DFT results

| formula | symmetry | case | functional | calculated band gap [eV] |
|---|---|---|---|---|
| ordered TlGaSe0.5Te1.5 | Fmm2 | under an applied pressure of 4.5 GPa | PBE+D4 | 0.00 |
| Al3AsSb2 | P-4m2 | +1.5% strain applied along the [001] axis | HSE06@PBE | 1.35 |